Crystal & Symmetry & Case & Theory & Remark & Result \\
\hline
ZnGaInO4 & P2/m, #10 & substitutional S impurity at the O site (SO), with its cations ordered, on the O site with 1 Ga + 3 In neighbours at a mean 2.15 Å, net spin 1 μB at charge +1 and 0 μB at charge 0, in a metastable form at charge +1 & r²SCAN & one charge is never the lowest (negative U); one charge would lose its carrier to a band; such values missed their lab check & energy of the effective phonon mode at charge +1, 1D configuration coordinate for the +1/0 transition 19 meV; E(q = 0, R_eq of q = +1) − E(q = 0, R_eq of q = 0) 0.42 eV; Huang–Rhys factor in charge state 0, starting from the geometry of charge state +1 9.4; energy of the effective phonon mode at charge 0, 1D configuration coordinate for the +1/0 transition 28 meV; emission FWHM at 0 K for electron capture in charge state +1 0.37 eV \\
monoclinic HfO2 & - & substitutional La impurity at the Hf site (LaHf), net spin 3 μB at charge +2 and 2 μB at charge +1 & HSE06 & the same atoms are lower as another defect; such values missed their lab check & energy of the effective phonon mode at charge +2, 1D configuration coordinate for the +2/+1 transition 25 meV; E(q = +1, R_eq of q = +2) − E(q = +1, R_eq of q = +1) 1.26 eV; Huang–Rhys factor in charge state +1, starting from the geometry of charge state +2 38; energy of the effective phonon mode at charge +1, 1D configuration coordinate for the +2/+1 transition 29 meV; emission FWHM at 0 K for electron capture in charge state +2 0.54 eV \\